Computed values

Compound & Space group & Case & Method & Density of electronic states g(E) within roughly 0.4 eV on either side of the Fermi level [states/eV per atom] \\
\hline
Zr3Pd2Zn7 & C2/m & W substituting for Zr (15-fold site), 1 in 9 & vdW-DF2 & 0.752 \\